vacant O site near the boundary between non-crystalline La2O3 and non-crystalline HfO2, mixed Hf/La coordination (3 Hf, 1 La), 1.2 Å inside a-HfO2 from interface 2 by r2SCAN meta-GGA (remark: one site in one model; shallow levels aren't counted; a lower structure may be missing) => stable charge with the Fermi level at the VBM of amorphous La2O3 2 e, stable charge with the Fermi level at the CBM of amorphous La2O3 0.00 e
vacant O site near the boundary between non-crystalline La2O3 and non-crystalline SiO2, interface 1, depth 6.1 Å into a-La2O3, 4 lanthanum neighbors by HSE06 hybrid DFT (remark: one site in one model; shallow levels aren't counted; a nearby site is lower; a lower state of another sort isn't counted; includes a wider rearrangement of the stack; a lower structure may be missing) => stable charge with the Fermi level at the VBM of amorphous La2O3 2 e, stable charge with the Fermi level at the CBM of amorphous La2O3 -1 e